[r²SCAN+D3(BJ)-ATM] gallium monoxide (Immm): average volume per atom = 13.3 Å³/atom
[DFT-r2SCAN] Zn2OS (Cm): average volume per atom = 15.2 Å³/atom
[DFT-HSE06] TaCoNiCu (Pmmm) (remark: doubtful: a missing or small moment may come from starting with too little spin, or none): average volume per atom = 12.3 Å³/atom
[DFT-HSE06] NaGaSe2O8 (C2/m): average volume per atom = 13.5 Å³/atom
[DFT-r2SCAN] MgSn2Zn4O7 (R3m): average volume per atom = 13.3 Å³/atom
[DFT-r2SCAN] RbMgAgTe2 (I-4m2), +0.5% uniaxial strain along [001]: average volume per atom = 32.4 Å³/atom
[DFT-HSE06] In3Al4P4As3 (R3m), at 2 GPa: average volume per atom = 23.1 Å³/atom
[TM] RbCsAu4P2 (rubidium cesium gold phosphide) (I-4m2): average volume per atom = 31.3 Å³/atom
[DFT-PBEsol] KBa2BiO (P4/mmm): average volume per atom = 30.4 Å³/atom
[DFT (LDA)] SnS2 (P42/nmc): average volume per atom = 23.9 Å³/atom
[HISS+SOC] In5GaAs2Sb4 (Cm): average volume per atom = 31.0 Å³/atom
[DFT-PBEsol] Mg2GaPN4 (Pmn21), -0.8% biaxial strain in the (001) plane: average volume per atom = 10.9 Å³/atom